First-principles data

Q: What does PBEsol, with HSE06's band energies give for Cd2PbSiP4 (I-4, No. 82) (remark: not converged)?
A: The hole mobility parallel to the c axis of a uniaxial crystal is 120 cm² V⁻¹ s⁻¹ and the μ_p along the axis of maximum hole mobility, from full matrix elements is 120 cm² V⁻¹ s⁻¹.